Simulation summary

DFT (LDA) gives a 2D slab of Br2NbP2Sc [Pm] (3 layers) (remark: doubtful) a conduction band minimum below the vacuum level of 5.1 eV.

DFT-HSE06 predicts that a (11-20)-oriented surface of Al2GaSb3 [P3m1] (6.5 Å film) has a conduction band minimum below the vacuum level of 4.7 eV.

DFT-PBE gives a (11-20)-oriented surface of Co2NbSb2Sc [R3m] (8.3 Å film) a conduction band minimum below the vacuum level of 4.0 eV.

DFT-r2SCAN gives the (100) surface of ZrO2 [Pca21] (5.3 Å film) (remark: doubtful: the cells may differ in a second way, such as a distortion that only some of them made, so their differences needn't come from the stated change) a conduction band minimum below the vacuum level of 3.4 eV. Experimentally, ZrO2 (phase not stated) has an electron affinity of 2.4 eV.

DFT (LDA) gives a (11-20)-oriented surface of Ca2IP [R-3m] (12.9 Å film) a conduction band minimum below the vacuum level of 2.7 eV.

DFT-PBE gives a (11-20)-oriented surface of AlO4ScZn [R3m] (8.0 Å film) a conduction band minimum below the vacuum level of 2.3 eV.

DFT-PBE predicts that the (110) surface of SiO2 [C2221] (13.2 Å film) has a conduction band minimum below the vacuum level of 4.9 eV. When SiO2 (amorphous) is measured, the electron affinity is 0.9 eV (298 K).

DFT (LDA) predicts that a (11-20)-oriented surface of CdPbSeTe [R3m] (4.3 Å film) has a conduction band minimum below the vacuum level of 3.7 eV.